{"compound": "an isolated pair of neutral Na and Tl atoms", "system": "lowest electronic state found, spin-unrestricted", "method": "scalar-relativistic PBE0", "remark": "unlike r2SCAN's", "twice the total spin projection (2S_z) at 2.6 Å": 0.00, "twice the total spin projection (2S_z) at 2.8 Å": 0.00}
{"compound": "Ru (0001), bare", "system": "reaction Ru(tmm)(CO)3 → Ru(tmm)(CO)2* + CO* (Ru(tmm)(CO)3 = tricarbonyl(trimethylenemethane)ruthenium) at a full inhibitor layer of C6H6 (bound by C6H6 → C6H6*; 2.5 per nm²), less one molecule per cell,, in-plane cell area 1.57 nm², pressure of the gas 10 Pa", "method": "transition-state theory on optB88-vdW//r2SCAN+rVV10", "remark": "not checked against measurements; with estimated vibrations", "Arrhenius activation energy referenced to the adsorbed state at 250 °C [eV]": 0.12, "log10 of the forward rate constant from the adsorbed state (s⁻¹) at 250 °C": 11.9, "log10 of the backward rate constant (s⁻¹) at 250 °C": 9.1, "log10(forward TOF / s⁻¹) at 250 °C, without the back reaction": 4.2}